First-principles data

Within PBEsol, tetragonal Ti3MoCu2 (P4/mmm) (remark: without LO-TO splitting) is found to have a maximum zone-center phonon frequency (no LO-TO splitting) of 273 cm^-1.
Ag2HgGeS2Te2 (Fmm2) was studied in PBEsol (remark: without LO-TO splitting), where its maximum zone-center phonon frequency (no LO-TO splitting) equals 318 cm^-1.
tetragonal CaRu2GeAs (I4mm) (-0.5% biaxial strain in the (100) plane) was studied in PBEsol (remark: without LO-TO splitting), where its maximum zone-center phonon frequency (no LO-TO splitting) equals 291 cm^-1.
Cu2HgSiSeS2Te (Cm) (-0.5% uniaxial strain along [100]) was studied in r²SCAN (remark: without LO-TO splitting), where its maximum zone-center phonon frequency (no LO-TO splitting) equals 462 cm^-1.
Within PBEsol, GaAlN2 (Pmmn) (at 8 GPa) (remark: without LO-TO splitting) is found to have a maximum zone-center phonon frequency (no LO-TO splitting) of 702 cm^-1.
Within LDA, trigonal ordered Zr0.5Ti0.5As (P-3m1) (remark: without LO-TO splitting) is found to have a maximum zone-center phonon frequency (no LO-TO splitting) of 267 cm^-1.
tetragonal Ti2W (I4/mmm) (+3% biaxial strain in the (001) plane, other dimensions held) was studied in HSE06 (remark: without LO-TO splitting), where its maximum zone-center phonon frequency (no LO-TO splitting) equals 303 cm^-1.
wurtzite MgSe (P63mc) (+0.75% uniaxial strain along [1-100]) was studied in PBEsol (remark: without LO-TO splitting), where its maximum zone-center phonon frequency (no LO-TO splitting) equals 286 cm^-1.
Within LDA, GeSe2 (I4/mcm) (remark: doubtful: differences from other cells or methods may come from unequal k-meshes, smearings or other settings; without LO-TO splitting) is found to have a maximum zone-center phonon frequency (no LO-TO splitting) of 244 cm^-1.
triclinic CaAlGa3O7 (P1) (+1% uniaxial strain along [010]) was studied in HSE06 (remark: without LO-TO splitting), where its maximum zone-center phonon frequency (no LO-TO splitting) equals 879 cm^-1.
RbLiSnCl6 (P312) (at 3 GPa) was studied in PBEsol (remark: without LO-TO splitting), where its maximum zone-center phonon frequency (no LO-TO splitting) equals 346 cm^-1.
Within rVV10, triclinic WTeCl4 (P-1) (remark: without LO-TO splitting) is found to have a maximum zone-center phonon frequency (no LO-TO splitting) of 358 cm^-1.
cubic sodium monoxide (Na2O) (Fm-3m) was studied in PBEsol (remark: without LO-TO splitting), where its maximum zone-center phonon frequency (no LO-TO splitting) equals 281 cm^-1.
Within r²SCAN, orthorhombic dibarium stannate (Ba2SnO4) (Pbam) (remark: without LO-TO splitting) is found to have a maximum zone-center phonon frequency (no LO-TO splitting) of 585 cm^-1.
Co3Ag2Sn (C2/m) was studied in PBEsol (remark: without LO-TO splitting), where its maximum zone-center phonon frequency (no LO-TO splitting) equals 246 cm^-1.
trigonal CaSnSeO6 (P312) was studied in PBEsol (remark: without LO-TO splitting), where its maximum zone-center phonon frequency (no LO-TO splitting) equals 660 cm^-1.